Calculated properties

Q: What does r2SCAN+rVV10 give for the reaction B-O + NH3 → B-NH2 + H-O of one molecule with one B-O bond in Si30B8O72 model of borosilicate glass with four B for every 15 Si (for one 1.37 Å B–O bond selected for low product energy, attacked B coordinated by 3 O, leaving O by 2 B, B–O–B angle 130°) (remark: the glass is a bond-switching model)?
A: The zero-point correction to the energy of the molecule beside the bond before it reacts (relative to the free gas and the empty glass) is 0.15 eV, the zero-point correction to the transition-state energy (relative to the free gas and the empty glass) is 0.03 eV and the zero-point correction to the reaction energy (from the free gas and the empty glass) is 0.11 eV.

Q: What does transition-state theory on rev-vdW-DF2//r2SCAN+rVV10 give for the reaction O-H* + Mo(NMe2)4 → O-Mo(NMe2)3* + HNMe2 (Mo(NMe2)4 = tetrakis(dimethylamido)molybdenum) at a full inhibitor layer of acetylacetone (enol) (bound by Hacac + OH* → C5H7O2* + H2O; 3.6 per nm²), less one molecule per cell, on a-Al2O3 with an OH site density of 7.2 sites/nm² (1.11 nm² surface unit cell, gas-phase pressure of 10 Pa) (remark: not checked against measurements; one patch of a glass that a learned potential made; the slab has a lower form; with estimated vibrations)?
A: The Arrhenius activation energy of the reaction from the adsorbed state (250 °C) is 2.30 eV, the log10 of the rate constant of the reaction from the adsorbed state in s⁻¹ (250 °C) is -12.8, the log10 of the reverse rate constant in s⁻¹ (250 °C) is 10.0 and the log10 of the reaction probability per collision (250 °C) is -26.5.